Simulation summary

BaMg2Zn4 (I4/mmm); r2SCAN; E_f: -0.16 eV atom⁻¹
Sn(NH3)ICl (P1); rev-vdW-DF2; magnetic moment per atom: 0.00 Bohr magnetons per atom
Cu3In8GaSe14 (P1); HSE06; calculated E_g (direct): 1.65 eV; calculated band gap including spin-orbit coupling: 1.56 eV
SrCN2 (C2/m); r2SCANh; E_f: -0.97 eV atom⁻¹ [measured: SrCN2 (phase not stated): formation enthalpy -72.5 kcal/mol (298 K)]
Rb12Th6Se19 (P-1); the Bethe-Salpeter equation (on r2SCAN's bands); BSE binding energy of the lowest singlet exciton: 0.844 eV; energy of the first bright exciton relative to the lowest singlet exciton: 812 meV; energy spacing from the lowest singlet exciton (S_1) to the first nondark one: 548 meV; total oscillator strength density of the lowest-lying bright exciton: 0.09 per nm³; f_osc (first bright exciton, optimal polarization): 0.3 per nm³; singlet–triplet exchange splitting of the lowest exciton: 396.5 meV
Cs2RbGaOS2 (P21/c); Boltzmann equation in the hybrid HSE06; κ_C/(κ_P + κ_C) at 300 K (phonon BTE, HSE06): 44.90 %; κ_L,max/κ_L,min at 300 K (HSE06, BTE): 1.28; lattice thermal conductivity along the least conductive direction at 300 K (BTE, HSE06): 0.27 W/(m·K); average phonon linewidth as a percentage of frequency at 300 K from a BTE calculation at the HSE06 level: 7.08 %; κ_l,avg (HSE06, T = 300 K): 0.31 W/(m·K)
RaSnSeS2 (Pnma); HSE06+D3; E_f: -1.19 eV atom⁻¹
Mn9As3Te4 (I-4m2); r2SCAN (remark: the magnetic order is undecided); site magnetic moment (max.): 4.28 μ_B; magnetization: 0.15 T; magnitude of the spin polarization at the Fermi level: 3 %; FM stabilisation energy against the most favourable competing order: -347 meV per magnetic atom
LuZnPO (R-3m); r2SCAN; r2SCAN high-frequency relative permittivity: 7.79
Cu7S3Cl4 (Cm), (20-1) surface; r2SCAN; E_surf: 0.16 J m⁻²
Na7Au9S8 (C2), (001) facet; PBEsol (remark: may be polar); E_surf: 0.46 J m⁻²
Hf6O (R-3); r2SCAN; modulus of elasticity in shear: 78 GPa; modulus of elasticity in tension: 197 GPa